Simulation summary

A kink in the close-packed type-B ledge, whose riser is a triangular microfacet, on the (111) surface of aluminum (Al) (space group Fm-3m, #225) (vicinal model: unreconstructed (13 15 7), interkink distance = 9.9 Å, terrace width = 8.2 Å, Al site average for coordination 11 within 3.41 Å) was studied in DFT (PBEsol), where its outward displacement from the bulk position normal to the vicinal surface equals 0.08 Å and its mean bond strain with respect to the bulk crystal equals 0.2 %.